## Co2Si (Fm-3m, cubic)
MACE-MPA-0 (machine-learned potential) results
longitudinal speed of sound in a polycrystal: 6.438 km/s
transverse speed of sound in a polycrystal: 2.990 km/s
elastic Debye temperature: 433.9 K

## Tl3PoF (Pm-3m, cubic)
DFT-PBEsol results
longitudinal speed of sound in a polycrystal: 2.288 km/s
transverse speed of sound in a polycrystal: 1.179 km/s
elastic Debye temperature: 128.7 K